Computed values

## Pr2CuGa7 (space group P4mm), (100) surface
r2SCAN meta-GGA results
surface energy: 0.89 J/m2